DFT results

paramontroseite VO2, +1.2% biaxial strain parallel to (010) by optB86b-vdW+SOC => mean density of states in a window of roughly ±0.4 eV centred on EF 0.531 states/eV per atom, largest atomic spin magnetic moment 1.026 Bohr magnetons, maximum absolute m_orb over all atomic sites 0.025 Bohr magnetons
tetragonal Cu2SiO4 (I-42d, #122), -0.8% biaxial strain parallel to (001) by MS-B86bl => mean density of states in a window of roughly ±0.4 eV centred on EF 0.354 states/eV per atom, spin polarization near EF -73.02 %, largest atomic spin magnetic moment 0.695 Bohr magnetons